Calculated properties

[r²SCAN on HSE06 geometries] α-quartz SiO2 in P3221, B-for-Si substitution neighboring a N-for-O substitution (BSi–NO), charge 0, spin 1, about C1 symmetry, nucleus: O with 1 B at 1.43 Å and 1 Si at 1.61 Å, 2.34 Å from the atom with the most spin (remark: the ground state is unsure; HSE06, which gave the structure, may spread the hole too far): quadrupole coupling eQVzz/h of ¹⁷O = -5.48 MHz, net spin on the atom (in its Voronoi cell) = 0.123 electrons
[r²SCAN on HSE06 geometries] monoclinic HfO2 in P21/c, Mo interstitial defect (Mo_i), charge +3, spin 1/2, about C1 symmetry, nucleus: O with 1 Mo at 2.04 Å and 4 Hf at 2.13 to 2.50 Å, 2.04 Å from the atom with the most spin: quadrupole coupling eQVzz/h of ¹⁷O = -2.90 MHz, net spin on the atom (in its Voronoi cell) = 0.043 electrons